Calculated properties

| formula | space group | case | method | remark | result |
|---|---|---|---|---|---|
| bixbyite In$_{2}$O$_{3}$ | - | N substituting for O complexed with Ti substituting for In, in its lowest form at each charge | DFT-r2SCAN | not checked against measurements | E(3+/2+) - E$_{VBM}$ 0.31 eV; pressure coefficient of ε(+3/+2) − E$_{V}$ -38 meV/GPa; pressure coefficient of the depth of the (+3/+2) charge transition level below the conduction band edge 72 meV/GPa |
| ZnTe | No. 216 | Rh substituting for Zn | DFT-HSE06 | spin-orbit coupling matters here, and is left out; less sure for a partly filled d or f shell; a charge may not be stable | E(+/0) - E$_{VBM}$ 0.09 eV; E$_{CBM}$ - E(+/0) 2.24 eV |